With LDA, we obtain for Pb4Se5Sn (100) (space group I4/mmm) (8.5 Å thick layer) an avg. NN distance rNN of 2.812 Å, a distance between the top and bottom atomic planes of the slab of 6.332 Å and a minimum atomic pair distance r_min of 2.761 Å. Calculations on the (100) surface of VNbO4 (space group I-4m2) (3.9 Å film) with PBE yield an avg. NN distance rNN of 1.896 Å, a distance between the top and bottom atomic planes of the slab of 2.634 Å and a minimum atomic pair distance r_min of 1.808 Å. With PBE+D3(BJ), we obtain for a two-dimensional structure of HfTe2 (space group P-3m1) (2L) an avg. NN distance rNN of 2.873 Å, a height difference Δz between the highest and lowest atoms of 10.21 Å and a mean interlayer spacing ⟨d⟩ of 6.606 Å. With r²SCAN, we obtain for wurtzite InP (11-20) (space group P63mc) (6.3 Å thick layer) an avg. NN distance rNN of 2.527 Å, a distance between the top and bottom atomic planes of the slab of 4.563 Å and a minimum atomic pair distance r_min of 2.498 Å. With PBEsol, we obtain for NiPtV (001) (space group C2/c) (8.5 Å thick layer) an avg. NN distance rNN of 2.500 Å, a distance between the top and bottom atomic planes of the slab of 6.437 Å and a minimum atomic pair distance r_min of 2.473 Å. Calculations on PdSi2Ti (010) (space group P21/m) (3.5 Å thick layer) with PBE yield an avg. NN distance rNN of 2.458 Å, a distance between the top and bottom atomic planes of the slab of 2.184 Å and a minimum atomic pair distance r_min of 2.323 Å. Calculations on MoN2Nb (11-20) (space group P-6m2) (8.8 Å thick layer) with PBEsol yield an avg. NN distance rNN of 2.086 Å, a distance between the top and bottom atomic planes of the slab of 7.300 Å and a minimum atomic pair distance r_min of 2.017 Å. With PBEsol, we obtain for CuTa (11-20) (space group R-3m) (9.7 Å thick layer) an avg. NN distance rNN of 2.598 Å, a distance between the top and bottom atomic planes of the slab of 8.007 Å and a minimum atomic pair distance r_min of 2.527 Å. Calculations on AuGaLi (110) (space group F-43m) (19.1 Å thick layer) with PBEsol yield an avg. NN distance rNN of 2.563 Å, a distance between the top and bottom atomic planes of the slab of 17.54 Å and a minimum atomic pair distance r_min of 2.480 Å. With PBE, we obtain for MgTe3Zn2 (11-20) (space group P3m1) (4.4 Å thick layer) an avg. NN distance rNN of 2.622 Å, a distance between the top and bottom atomic planes of the slab of 2.892 Å and a minimum atomic pair distance r_min of 2.590 Å. With PBEsol, we obtain for HfO4V (100) (space group P21) (9.6 Å thick layer) an avg. NN distance rNN of 1.930 Å, a distance between the top and bottom atomic planes of the slab of 9.050 Å and a minimum atomic pair distance r_min of 1.721 Å. With PBE, we obtain for CSi (10-10) (space group P63/mmc) (10.0 Å thick layer) an avg. NN distance rNN of 2.005 Å, a distance between the top and bottom atomic planes of the slab of 8.926 Å and a minimum atomic pair distance r_min of 1.970 Å. With PBEsol, we obtain for the (110) surface of YAuPb (space group F-43m) (9.5 Å film) an avg. NN distance rNN of 2.867 Å, a distance between the top and bottom atomic planes of the slab of 7.738 Å and a minimum atomic pair distance r_min of 2.788 Å. With PBE, we obtain for α-Fe (001) (5.7 Å thick layer) an avg. NN distance rNN of 2.440 Å, a distance between the top and bottom atomic planes of the slab of 4.292 Å and a minimum atomic pair distance r_min of 2.440 Å. Calculations on Pb3S2Se (110) (space group I4/mmm) (12.0 Å thick layer) with PBEsol yield an avg. NN distance rNN of 2.760 Å, a distance between the top and bottom atomic planes of the slab of 9.032 Å and a minimum atomic pair distance r_min of 2.702 Å. With LDA, we obtain for Ni (111) (5.9 Å thick layer) an avg. NN distance rNN of 2.400 Å, a distance between the top and bottom atomic planes of the slab of 3.902 Å and a minimum atomic pair distance r_min of 2.400 Å. Calculations on AlInPSb (11-20) (space group P3m1) (6.4 Å thick layer) with PBE yield an avg. NN distance rNN of 2.515 Å, a distance between the top and bottom atomic planes of the slab of 5.214 Å and a minimum atomic pair distance r_min of 2.351 Å. Calculations on O4PV (100) (space group I-4) (10.5 Å thick layer) with PBE yield an avg. NN distance rNN of 1.604 Å, a distance between the top and bottom atomic planes of the slab of 9.755 Å and a minimum atomic pair distance r_min of 1.466 Å. With PBE, we obtain for CN4Zr5 (110) (space group I4/mmm) (9.2 Å thick layer) an avg. NN distance rNN of 2.210 Å, a distance between the top and bottom atomic planes of the slab of 7.107 Å and a minimum atomic pair distance r_min of 2.107 Å. With r²SCAN, we obtain for Al2Ru (110) (space group I4/mmm) (17.8 Å thick layer) an avg. NN distance rNN of 2.554 Å, a distance between the top and bottom atomic planes of the slab of 15.54 Å and a minimum atomic pair distance r_min of 2.501 Å. With r²SCAN, we obtain for CoNiSi4 (11-20) (space group R-3m) (7.5 Å thick layer) an avg. NN distance rNN of 2.298 Å, a distance between the top and bottom atomic planes of the slab of 5.761 Å and a minimum atomic pair distance r_min of 2.270 Å. With PBEsol, we obtain for GeHfNiSi (100) (space group Pmn21) (7.8 Å thick layer) an avg. NN distance rNN of 2.435 Å, a distance between the top and bottom atomic planes of the slab of 6.237 Å and a minimum atomic pair distance r_min of 2.269 Å. Calculations on AlN (10-10) (8.1 Å thick layer) with r²SCAN yield an avg. NN distance rNN of 1.817 Å, a distance between the top and bottom atomic planes of the slab of 6.171 Å and a minimum atomic pair distance r_min of 1.762 Å. Calculations on CHf2N (110) (space group P4/mmm) (9.1 Å thick layer) with PBEsol yield an avg. NN distance rNN of 2.201 Å, a distance between the top and bottom atomic planes of the slab of 6.971 Å and a minimum atomic pair distance r_min of 2.109 Å.